crystal; system; method; result
gaseous NiF(OH); name: fluoro(hydroxo)nickel; ωB97M-V//ωB97X-D3(BJ); "Ni 3d share of the extra electron's orbital in the relaxed anion 73 %; Ni 4s share of the extra electron's orbital in the relaxed anion 22 %; root-mean-square radius of the extra electron's orbital in the relaxed anion 1.2 Å"
gaseous NiCl(OH); name: chloro(hydroxo)nickel; ωB97M-V//ωB97X-D3(BJ); "Ni 3d share of the extra electron's orbital in the relaxed anion 81 %; Ni 4s share of the extra electron's orbital in the relaxed anion 14 %; root-mean-square radius of the extra electron's orbital in the relaxed anion 1.1 Å"
gaseous NiCp(OH); name: (cyclopentadienyl)(hydroxo)nickel; ωB97M-V//ωB97X-D3(BJ); "Ni 3d share of the extra electron's orbital in the relaxed anion 74 %; Ni 4s share of the extra electron's orbital in the relaxed anion 14 %; C 2p share of the extra electron's orbital in the relaxed anion 9 %; root-mean-square radius of the extra electron's orbital in the relaxed anion 1.3 Å"
gaseous NiCl2(py); name: dichloro(pyridine)nickel; ωB97M-V//ωB97X-D3(BJ); "Ni 3d share of the extra electron's orbital in the relaxed anion 91 %; Cl 3p share of the extra electron's orbital in the relaxed anion 8 %; root-mean-square radius of the extra electron's orbital in the relaxed anion 1.0 Å"
gaseous NiClBr; name: bromochloronickel; ωB97M-V//ωB97X-D3(BJ); "Ni 3d share of the extra electron's orbital in the relaxed anion 88 %; Br 4p share of the extra electron's orbital in the relaxed anion 6 %; Cl 3p share of the extra electron's orbital in the relaxed anion 5 %; root-mean-square radius of the extra electron's orbital in the relaxed anion 1.1 Å"
gaseous Ni(OH)2; name: dihydroxonickel; ωB97M-V//ωB97X-D3(BJ); "Ni 3d share of the extra electron's orbital in the relaxed anion 70 %; Ni 4s share of the extra electron's orbital in the relaxed anion 25 %; root-mean-square radius of the extra electron's orbital in the relaxed anion 1.2 Å"
gaseous Ni(OAc)2; name: bis(acetato)nickel; ωB97M-V//ωB97X-D3(BJ); "Ni 3d share of the extra electron's orbital in the relaxed anion 86 %; Ni 4s share of the extra electron's orbital in the relaxed anion 12 %; root-mean-square radius of the extra electron's orbital in the relaxed anion 1.0 Å"